[DFT-PBE] B2CoFe(100) in Pmn21, slab thickness = 9.0 Å: net magnetic moment μ = 0.30 μB/atom
[PBE+D3(BJ)] AuInSn in R-3m, (0001) surface, 7.6 Å film: WF = 4.17 eV
[hybrid DFT (HSE06)] calcium iridate in Cmcm: largest single-site spin moment (m_max) = 0.490 μB
[DFT-PBEsol] wurtzite zinc telluride(11-20) in P63mc, slab thickness = 10.7 Å: ionization energy = 5.27 eV; vs observed: ZnTe (F-43m): ionisation energy = 5.79 eV
[DFT (LDA)] Te4TiZr in P2/m, two-dimensional crystal, thickness 1 layer (remark: doubtful): N(E) within ~0.2 eV of EF = 0.355 states/eV per atom
[hybrid DFT (HSE06)] Hf2ZrSi3N8 in P1, neutral N vacancy (site 8 of 8), 28-atom cell: calculated largest Eg near the Fermi energy = 1.293 eV, calculated E_gap (HOMO-LUMO) = 0.718 eV, total spin magnetic moment of the cell = 1 μB, largest single-site spin moment (m_max) = 0.103 μB
[DFT-PBEsol] In2Ni(101) in I4/mcm, slab thickness = 8.4 Å (remark: doubtful: it includes the strain energy of another functional's geometry): E_surf = 1.02 J m⁻²
[DFT (LDA)] perovskite yttrium chromite(001), slab thickness = 7.8 Å (remark: not the ground state): ionization energy = 4.22 eV